Crystal; Symmetry; Functional; Volume [Å³/atom]
CdPd2Cu; Fm-3m; MACE-MPA-0 (machine-learned potential); 15.7